Simulation summary

optB88-vdW//r²SCAN+rVV10 gives the reaction [C5H4N]* + HfCp2Me2 → Me* + [C5H4N]Hf(C5H5)2Me* (HfCp2Me2 = bis(cyclopentadienyl)dimethylhafnium) at a full inhibitor layer of pyridine (bound by pyridine → C5H4N* + ½ H2; 4.7 per nm²), less one molecule per cell, on pristine W(110) (1.48 nm² of surface per supercell) (remark: not checked against measurements; from a constrained structure, not a true saddle) an ETS − E(separated reactants) of 1.21 eV and an Ea from the adsorbed state of 2.32 eV.
ωB97X-D3(BJ) predicts that gaseous HfCpCl3⁺ (doublet, cation of: trichloro(cyclopentadienyl)hafnium) has a zero-point vibrational energy of 2.341 eV.
RPBE//rev-vdW-DF2 gives CH2CHC(C)O adsorbed on the Mo(321) surface (remark: the same calculation in rev-vdW-DF2 missed its lab check) a ΔEf (vs. CH4(g), H2O(g), H2(g)) of 3.85 eV.
RPBE ΔSCF on r²SCAN+rVV10 geometries gives a P atom (bonded to 3 H, and to Ir of the surface) of intact adsorbed PH3 on bare Ir(111) (coverage 0.98 per nm²) (remark: its lab check passed, but had no case like this; at best metastable, as a reacted form is lower) a P 2p3/2 core-level binding energy relative to EF (calibrated against one experimental peak) of 130.84 eV.